Within r²SCAN on r²SCAN+rVV10 geometries, a surface Mo atom (bonded to 10 Mo, and to C, O and Co of the adsorbate; 0.1 Å above the adsorbate-free surface's top heavy atom) beside the adsorbed product of the step Co(C5H5)(CO)* → Co(C5H5)* + CO* (earlier: CoCp(CO)2 dissociates at its bond to CO) on clean Mo(110) (surface coverage 0.89 nm⁻²) (remark: the product may have lower forms) is found to have a Bader atomic charge q(Mo) in the electronic ground state of 0.36 e and a final-state Bader charge of Mo, including the core-hole charge of -0.09 e. Vacancy-mediated Mo diffusion in cubic HfN (hafnium nitride) in No. 225 (on the Hf sublattice, in a pair with one Hf vacancy) was studied in DFT (r2SCAN), where its molybdenum Bader net charge in the minimum-energy state equals 1.03 e, its μ(Mo) in the lowest-energy state equals 0.0 Bohr magnetons, its ground-state relaxation volume equals -5.3 Å³ and its shortest Mo–N interatomic distance in the most stable configuration equals 2.27 Å. one Mo atom on free-standing monolayer 1H-MoSe2 with O in place of one Se of the upper face (where it lands from below) was studied in r²SCAN+rVV10, where its Bader effective charge of Mo, positive for electron loss equals 0.50 e, its μ_Mo (Hirshfeld) equals 4.60 Bohr magnetons, its total magnetisation equals 6 Bohr magnetons and its shortest Mo-Se distance equals 2.67 Å. Within r²SCAN on r²SCAN+rVV10 geometries, a Mo atom (in C8H25MoN4; bonded to 4 N, and to O of the surface) of reacted Mo(NMe2)4 (turned into C8H25MoN4 (with H from the slab, on O)) on amorphous Al$_2$O$_3$ with 7.2 OH groups/nm² (surface coverage 0.90 nm⁻²) (remark: one small patch, and a learned potential made the glass; the surface is metastable, as it has a lower form; other products may be lower) is found to have a Bader atomic charge q(Mo) in the electronic ground state of 1.88 e, a final-state Bader charge of Mo, including the core-hole charge of 1.67 e and a Bader electrons gained by the adsorbate upon core-hole creation (overestimates the charge transfer) of 0.18. Within DFT (r2SCAN), the vacancy-O pair (V$_\text{Mo}$–O$_\text{S}$) in 2H-molybdenum disulfide in No. 194 (2H polytype, experimental lattice constants, charge state -2) is found to have a Bader charge on a single Mo atom at 4.2 Å from the defect centre, the higher of 2 distinct values there of 1.27 e. Mo_i in amorphous Ta$_{50}$Si$_{20}$N$_{30}$ (starting positions at the largest voids, after relaxation, mean over sites) was studied in DFT (r2SCAN) (remark: a learned potential made the glass), where its QTAIM charge of Mo at the saddle point of the hop with the smallest migration barrier equals 0.21 e, its volume assigned to molybdenum by Bader partitioning at the transition state of the lowest-activation-energy hop equals 16.4 Å³, its magnetic moment of Mo at the easiest hop's saddle equals 0.0 Bohr magnetons and its first-neighbor distance of Mo at the saddle of the hop with the lowest activation energy equals 2.19 Å. Within DFT (r2SCAN), migration of the Mo interstitial in trigonal Ta$_2$C (tantalum hemicarbide) in No. 164 is found to have a molybdenum Bader net charge in the minimum-energy state of -1.17 e, a μ(Mo) in the lowest-energy state of 0.0 Bohr magnetons, a ground-state relaxation volume of 22.7 Å³, a shortest Mo–C interatomic distance in the most stable configuration of 2.41 Å and a shortest Mo–Ta interatomic distance in the most stable configuration of 2.42 Å. A Mo atom (in Cl2HMoO2; bonded to 2 O, H and 2 Cl, and to Ge of the surface) of reacted MoO2Cl2 (split into Cl2MoO (on Ge and H) and O (on Ge and Si)) on Si$_{0.5}$Ge$_{0.5}$(100) slab with one Si-bound OH and one Ge-bound H per dimer, alternating between the two sides of the row (surface coverage 0.82 nm⁻²) was studied in r²SCAN on r²SCAN+rVV10 geometries (remark: one random arrangement of the alloy; other products may be lower), where its Bader atomic charge q(Mo) in the electronic ground state equals 1.88 e. Mo_Ta in a-Ta$_{50}$N$_{32}$O$_{18}$ (mean across local environments, one per site) was studied in DFT (r2SCAN) (remark: a learned potential made the glass), where its Bader effective charge of Mo, positive for electron loss equals 0.68 e, its Bader region volume of the Mo atom equals 14.6 Å³, its on-site magnetic moment of Mo equals 0.0 Bohr magnetons and its separation of the molybdenum atom from its closest neighbor equals 2.08 Å. Mo_i in amorphous La$_2$O$_3$ (q = +5, average of the lowest-energy sites of the cells) was studied in DFT (r2SCAN) (remark: a learned potential made the glass), where its Bader effective charge of Mo, positive for electron loss equals 2.51 e and its total magnetisation equals 1 Bohr magnetons. Mo_i in amorphous Ta$_{75}$Si$_{25}$ (starting positions at the largest voids, after relaxation, mean over sites) was studied in DFT (r2SCAN) (remark: a learned potential made the glass), where its Q$_B$(Mo), relaxed site equals -0.51 e, its volume assigned to molybdenum at rest by Bader partitioning of the charge density equals 17.0 Å³, its local magnetic moment of Mo in the relaxed position equals 0.0 Bohr magnetons and its distance from Mo to its nearest neighbor at rest equals 2.45 Å. A Mo atom (in ClMoO2; bonded to 2 O and Cl, and to 2 N of the surface) of reacted MoO2Cl2 (split into ClMoO2 (on Al and N) and Cl (on Al)) on clean AlN(10$\bar{1}$0) (surface coverage 1.08 nm⁻²) was studied in r²SCAN on r²SCAN+rVV10 geometries (remark: other products may be lower; less sure, as electrons probably drifted into a level that the hole pulls down), where its final-state Bader charge of Mo, including the core-hole charge equals 2.09 e and its Bader electrons gained by the adsorbate upon core-hole creation (overestimates the charge transfer) equals 0.81. Mo on Al's site at the antiphase boundary on (110) in cubic RhAl (rhodium aluminide) in No. 221 (1/2[1$\bar{1}$1] shift, after a sideways translation away from the ideal geometry) was studied in DFT (r2SCAN), where its net atomic charge of Mo from Bader analysis, site nearest the fault plane equals 0.82 e, its distance between molybdenum and its closest atom, for Mo on the site nearest the fault plane equals 2.504 Å, its molybdenum Bader net charge away from the fault (bulk-like site) equals 0.73 e, its d$_{NN}$(Mo) far from the fault equals 2.629 Å and its relaxation volume at a bulk-like site far from the fault plane equals 5.9 Å³. Within r²SCAN on r²SCAN+rVV10 geometries, a Mo atom (bonded to 6 C) of intact adsorbed Mo(CO)6 on clean Si(100)-p(2×2) surface with asymmetric dimers (surface coverage 0.85 nm⁻²) (remark: at best metastable, as a reacted form is lower) is found to have a Bader atomic charge q(Mo) in the electronic ground state of 1.44 e, a final-state Bader charge of Mo, including the core-hole charge of 1.12 e and a Bader electrons gained by the adsorbate upon core-hole creation (overestimates the charge transfer) of 0.28. Mo on Al's site at the antiphase boundary on (111) in cubic Al$_3$Sc (scandium trialuminide) in No. 221 (rigid-body shift (1/2)[1$\bar{1}$0]) was studied in r²SCAN (VASP), where its net atomic charge of Mo from Bader analysis, site nearest the fault plane equals -1.4 e, its d$_{min}$(Mo–Al) at the site closest to the fault plane equals 2.776 Å, its off-site shift Δr(Mo) at the site closest to the fault equals 0.06 Å, its molybdenum Bader net charge away from the fault (bulk-like site) equals -1.3 e, its smallest molybdenum–aluminum separation well away from the fault equals 2.796 Å and its Mo off-site displacement (far from the fault plane) equals 0.00 Å. A Mo atom (bonded to 5 Cl, and to 3 Cu of the surface) of intact adsorbed MoCl5 on clean Cu(111) (surface coverage 1.14 nm⁻²) was studied in r²SCAN on r²SCAN+rVV10 geometries (remark: may include a change of magnetic state), where its final-state Bader charge of Mo, including the core-hole charge equals 1.21 e, its site-resolved Mo spin moment after core-hole creation equals -1.87 Bohr magnetons and its Bader electrons gained by the adsorbate upon core-hole creation (overestimates the charge transfer) equals 1.05.